DFT results

Task: estimate the transition-state theory on HSE06-D3(BJ)//r²SCAN+rVV10 result for the reaction O-H* + BCl3 → O-BCl2* + HCl on SiOCH model surface of methylated a-SiO2 (2.8 Si-CH3/nm², 1.4 OH/nm²) (1.45 nm² cell, gas at 10 Pa) (remark: r2SCAN+rVV10 missed its lab check on sticking probabilities; one patch of a glass that a learned potential made; the slab may have a lower form).
Answer: log₁₀ of the net reaction rate per surface site (s⁻¹) at 150 °C, side reactions ignored -0.8, log₁₀ of the net reaction rate per surface site (s⁻¹) at 250 °C, side reactions ignored -0.6, log₁₀ of the net reaction rate per surface site (s⁻¹) at 350 °C, side reactions ignored -0.5 and log₁₀ of the net reaction rate per surface site (s⁻¹) at 450 °C, side reactions ignored -0.3

Task: estimate the transition-state theory on r²SCAN+rVV10 result for the reaction OH* + PhSH → SPh* + H2O (PhSH = benzenethiol) on non-crystalline Al2O3 with 7.2 surface OH groups per square nanometer (1.11 nm² cell, gas at 10 Pa) (remark: this method missed its lab check on sticking probabilities; a lower path may exist; one patch of a glass that a learned potential made; the slab has a lower form).
Answer: log₁₀ of the net reaction rate per surface site (s⁻¹) at 150 °C, side reactions ignored 0.0, log₁₀ of the net reaction rate per surface site (s⁻¹) at 250 °C, side reactions ignored -0.4, log₁₀ of the net reaction rate per surface site (s⁻¹) at 350 °C, side reactions ignored -0.7 and log₁₀ of the net reaction rate per surface site (s⁻¹) at 450 °C, side reactions ignored -0.9

Q: What does transition-state theory on optB88-vdW//r²SCAN+rVV10 give for the reaction O-H* + SiMe3(OMe) → O-SiMe3* + MeOH (SiMe3(OMe) = methoxytrimethylsilane) on amorphous HfO2 with 6.7 OH per nm² (1.19 nm² cell, gas at 10 Pa) (remark: r2SCAN+rVV10 missed its lab check on sticking probabilities; one patch of a glass that a learned potential made)?
A: The log₁₀ of the net reaction rate per surface site (s⁻¹) at 150 °C, side reactions ignored is -1.8, the log₁₀ of the net reaction rate per surface site (s⁻¹) at 250 °C, side reactions ignored is -1.8, the log₁₀ of the net reaction rate per surface site (s⁻¹) at 350 °C, side reactions ignored is -2.0 and the log₁₀ of the net reaction rate per surface site (s⁻¹) at 450 °C, side reactions ignored is -2.1.

Task: estimate the transition-state theory on rev-vdW-DF2//r²SCAN+rVV10 result for the reaction Hhfac → hfac* + H* (by O-H scission, opening one of the surface's Si-N bonds; Hhfac = hexafluoroacetylacetone (enol)) on NH2/NH-terminated amorphous Si3N4 (4.3 NH2/nm², 4.3 NH/nm²) (1.16 nm² cell, gas at 10 Pa) (remark: this method missed its lab check on sticking probabilities; its edge-sharing tetrahedra may be unusually reactive; one patch of a glass that a learned potential made; the product can fall back, so it assumes a further step that takes 1 s; the slab has a lower form; with estimated vibrations).
Answer: log₁₀ of the net reaction rate per surface site (s⁻¹) at 150 °C, side reactions ignored -6.8, log₁₀ of the net reaction rate per surface site (s⁻¹) at 250 °C, side reactions ignored -8.2, log₁₀ of the net reaction rate per surface site (s⁻¹) at 350 °C, side reactions ignored -9.1 and log₁₀ of the net reaction rate per surface site (s⁻¹) at 450 °C, side reactions ignored -9.7

Task: estimate the transition-state theory on r²SCAN+rVV10 result for the reaction Hf(MeCp)2Me(OMe) → Hf(MeCp)2(OMe)* + Me* (Hf(MeCp)2Me(OMe) = methoxo(methyl)bis(methylcyclopentadienyl)hafnium) at a full inhibitor layer of pyridine (bound by pyridine → C5H4N* + ½ H2; 4.7 per nm²), less one molecule per cell, on bare tungsten(110) (1.48 nm² cell, gas at 10 Pa) (remark: not checked against measurements; a product has no bond to the surface, and might desorb; the product can fall back, so it assumes a further step that takes 1 s; with estimated vibrations).
Answer: log₁₀ of the net reaction rate per surface site (s⁻¹) at 150 °C, side reactions ignored -14.8, log₁₀ of the net reaction rate per surface site (s⁻¹) at 250 °C, side reactions ignored -14.0 and log₁₀ of the net reaction rate per surface site (s⁻¹) at 350 °C, side reactions ignored -14.5

Task: estimate the transition-state theory on r²SCAN+rVV10 result for the reaction MoO2Br2 → MoO2Br* + Br* at a full inhibitor layer of bis(dimethylamino)dimethylsilane (bound by SiMe2(NMe2)2 → SiC6H17N2* + ½ H2; 2.0 per nm²) on bare Mo(110) (1.54 nm² cell, gas at 10 Pa) (remark: not checked against measurements; from a constrained structure, not a true saddle; the adsorbed precursor is ionized, so this holds only at about one per cell; the inhibitors move aside, over an unknown barrier; the rate leaves out the wait in a deeper state, so may be far too fast; the top may be a constrained point on the way into the layer; with estimated vibrations).
Answer: log₁₀ of the net reaction rate per surface site (s⁻¹) at 250 °C, side reactions ignored 4.1, log₁₀ of the net reaction rate per surface site (s⁻¹) at 400 °C, side reactions ignored 4.1 and log₁₀ of the net reaction rate per surface site (s⁻¹) at 550 °C, side reactions ignored 4.0

Task: estimate the transition-state theory on optB88-vdW//r²SCAN+rVV10 result for the reaction HfCp(NMe2)3 → Hf(C5H5)(NMe2)2* + NMe2* (HfCp(NMe2)3 = (cyclopentadienyl)tris(dimethylamido)hafnium) at a full inhibitor layer of ethanethiol (bound by EtSH → C2H5S* + ½ H2; 6.3 per nm²), less one molecule per cell, on bare ruthenium(0001) (1.57 nm² cell, gas at 10 Pa) (remark: not checked against measurements; from a constrained structure, not a true saddle; the final products' energy is unknown; with estimated vibrations).
Answer: log₁₀ of the net reaction rate per surface site (s⁻¹) at 150 °C, side reactions ignored -51.1, log₁₀ of the net reaction rate per surface site (s⁻¹) at 250 °C, side reactions ignored -42.7 and log₁₀ of the net reaction rate per surface site (s⁻¹) at 350 °C, side reactions ignored -36.9

Q: What does transition-state theory on optB88-vdW//r²SCAN+rVV10 give for the reaction SiH2I2 → SiH2I* + I* at a full inhibitor layer of butanethiol (bound by BuSH → C4H9S* + ½ H2; 6.1 per nm²) on bare copper(111) (1.48 nm² cell, gas at 10 Pa) (remark: not checked against measurements; a higher saddle may lie on the way; no saddle was found; other bonds change too; the inhibitors move aside, over an unknown barrier; the product can fall back, so it assumes a further step that takes 1 s; the products lie above the transition state; with estimated vibrations)?
A: The log₁₀ of the net reaction rate per surface site (s⁻¹) at 250 °C, side reactions ignored is -32.4, the log₁₀ of the net reaction rate per surface site (s⁻¹) at 400 °C, side reactions ignored is -27.9 and the log₁₀ of the net reaction rate per surface site (s⁻¹) at 550 °C, side reactions ignored is -25.0.

Q: What does transition-state theory on HSE06-D3(BJ)//r²SCAN+rVV10 give for the reaction [C5H13O2Si]* + Hf(NMe2)4 → NMe2* + [C5H13O2Si]Hf(NMe2)3* (Hf(NMe2)4 = tetrakis(dimethylamido)hafnium) at a full inhibitor layer of trimethoxy(propyl)silane (bound by Si(nPr)(OMe)3 + H* → SiC5H13O2* + CH4O; 2.3 per nm²) on hydroxylated monoclinic ZrO2(-111) facet bearing 4.5 bridging OH groups per square nanometer (1.33 nm² cell, gas at 10 Pa) (remark: not checked against measurements; from a constrained structure, not a true saddle; the final products' energy is unknown; with estimated vibrations)?
A: The log₁₀ of the net reaction rate per surface site (s⁻¹) at 150 °C, side reactions ignored is -48.7, the log₁₀ of the net reaction rate per surface site (s⁻¹) at 250 °C, side reactions ignored is -41.0 and the log₁₀ of the net reaction rate per surface site (s⁻¹) at 350 °C, side reactions ignored is -35.7.

Q: What does transition-state theory on rev-vdW-DF2//r²SCAN+rVV10 give for the reaction OctPO3H2 → C8H18O3P* + H* (by O-H scission, with the H going to the surface's N; OctPO3H2 = octylphosphonic acid) on bare TiN(100) surface (1.78 nm² cell, gas at 10 Pa) (remark: this method missed its lab check on sticking probabilities; crowded by its periodic images; no saddle was found; the adsorbed molecule has all but reacted; the product can fall back, so it assumes a further step that takes 1 s)?
A: The log₁₀ of the net reaction rate per surface site (s⁻¹) at 150 °C, side reactions ignored is 4.3, the log₁₀ of the net reaction rate per surface site (s⁻¹) at 250 °C, side reactions ignored is 4.2, the log₁₀ of the net reaction rate per surface site (s⁻¹) at 350 °C, side reactions ignored is 3.0 and the log₁₀ of the net reaction rate per surface site (s⁻¹) at 450 °C, side reactions ignored is 0.3.